Within PBEsol on HSE06 geometries, a Ca–Mg defect pair (Ca_{Al}–Mg_{Al}) in AlN (charge -1, spin 1/2, about Cs symmetry, nucleus: Al with 4 N at 1.87 to 1.90 Å, 4.5 Å from the atom with the most spin, mean of 2 alike) (remark: rough, as it's sensitive to the k-mesh; the isotropic part lacks core polarization) is found to have an isotropic hyperfine parameter a for ²⁷Al of 0.92 MHz and a ²⁷Al dipolar hyperfine coupling b (A∥ = a_iso + 2b) of 1.63 MHz.